First-principles data

crystal, space group, theory, result
Li2NbVS4, P-6m2, hybrid DFT (HSE06), calculated min. direct gap 0.62 eV
Cu1 Rh1 S4 Sn1, #74, DFT (r2SCAN), B/G 1.98; longitudinal sound velocity 5.53 km/s; transverse elastic wave velocity v_t 3.03 km/s; average acoustic velocity 3.38 km/s; θ_D 380 K; minimum lattice thermal conductivity κ_min 0.92 W m-1 K-1